Compound; Symmetry; Method; Result
Sc3Zr2TiN6; C2/m; r2SCAN; "minimum Sc–N interatomic distance 2.20 Å; minimum Ti–N interatomic distance 2.20 Å; minimum Zr–N interatomic distance 2.21 Å"
SrIr2In9; P6/mmm; r2SCAN; volume 24 A^3/atom
V2N; Pbcn; r2SCAN; "single-crystal elastic constant C11 455 GPa; single-crystal elastic constant C12 192 GPa; single-crystal elastic constant C13 198 GPa; single-crystal elastic constant C22 501 GPa; single-crystal elastic constant C23 167 GPa; single-crystal elastic constant C33 489 GPa"
La2Ni4AgSn3; P-4m2; r2SCAN; ρ 8.11 g/cc